{"formula": "N replacing O, plus added H, near the interface of an amorphous Al2O3 layer on amorphous InGaZnO4", "case": "6.5 Å from interface 1 on the amorphous InGaZnO4 side", "xc": "HSE06", "remark": "one site in one model; the glass itself may hold the carrier; the passivant doesn't stay bonded at the defect; includes a wider rearrangement of the stack; an unsure charge correction; its depth differs with its charge; this method missed its lab check", "defect level (+6/+3) above E_V of a-InGaZnO4 [eV]": 2.05}
{"formula": "an O vacancy near the interface of amorphous SiO2 on amorphous InGaZnO4", "case": "1.5 Å into the amorphous SiO2 from interface 2", "xc": "TASK", "remark": "one site in one model; a metastable level in HSE06; includes a wider rearrangement of the stack; the carrier is trapped on other atoms nearby; the same calculation in HSE06 missed its lab check", "defect level (+1/0) above E_V of a-InGaZnO4 [eV]": 1.93}
{"formula": "O_i point defect near the interface of a-HfO2 on a-InGaZnO4", "case": "a-InGaZnO4, 1.1 Å from interface 1, neighbours 1 Hf + 1 O + 1 Zn at q = +2, 2 In + 1 Zn at q = -2", "xc": "HISS", "remark": "one site in one model; a metastable level in HSE06; includes a wider rearrangement of the stack; the defect moves or rebonds away from this site; the same calculation in HSE06 missed its lab check", "defect level (+1/0) above E_V of a-InGaZnO4 [eV]": 1.64}